Calculated properties

crystal, symmetry, method, magnetization M [μB/atom]
Nb₅Fe₂Al₁₃, I4/m, PBEsol, 0.0
Ca2MnO4, I41/acd, r2SCAN+U, 0.0